Computed values

cubic Sr3AsSb [#221] (at p = 2 GPa) was studied in revTPSS, where its computed smallest direct gap equals 0.454 eV.
TaHfC2 [P-6m2] was studied in PBE, where its density equals 11.43 g/cm³, its mean distance to the nearest neighbour equals 2.181 Å, its lattice constant a equals 3.778 Å, its lattice constant c equals 4.508 Å and its mean distance from the Hf site to its 5 nearest neighbours equals 2.210 Å. Experiment gives Ta0.5Hf0.5C (alloy, rock salt, Fm-3m) a density of 13.6 g/cm³ (X-ray diffraction).
Within PBEsol, tetragonal CuCo2Ni [#123] is found to have a volume of 10.6 Å³/atom.
Within GW (G0W0 from PBEsol), trigonal W2S3Se [#156] is found to have a computed smallest direct gap of 1.903 eV.
Within vdW-DF-C09, orthorhombic Ni3Zn3Ge2 [#25] is found to have a density of states within about 0.2 eV of the Fermi level of 0.402 states/eV per atom.
orthorhombic Li5PS4Cl2 [#38] (+1.5% [010] uniaxial strain) was studied in LDA, where its hole mass (harmonic mean over directions) equals 1.305 m_e, its energy relative to the unstrained cell equals 0.403 meV/atom and its uniaxial stress, positive in tension equals 0.588 GPa.
Within PBE+U, triclinic V4Fe2O9F3 [#1] is found to have a lattice constant a of 5.589 Å, a lattice constant b of 5.594 Å and a lattice constant c of 7.027 Å.
tetragonal CSi9 [#82] was studied in SevenNet-0 (machine-learned potential), where its shear modulus (Hill average) equals 39.30 GPa, its Young's modulus (Hill average) equals 103.2 GPa, its elastic constant C11 equals 137.7 GPa, its elastic constant C12 equals 66.35 GPa, its elastic constant C13 equals 72.01 GPa and its elastic constant C33 equals 131.9 GPa.